compound	symmetry	case	theory	result	measured
chalcopyrite AgGaSe2	I-42d	Sn substituting for Se, 1 in 16	HSE06	calculated widest gap near the Fermi level 0.633 eV; calculated gap between filled and empty levels 0.633 eV	undoped AgGaSe2 (chalcopyrite, I-42d): band gap 1.8 eV (298 K, direct)
La2Pd4AuSb3	C222	Cd substituting for Sb (4-fold site), 1 in 9	HISS	density of states within about 0.4 eV of the Fermi level 0.342 states/eV per atom	-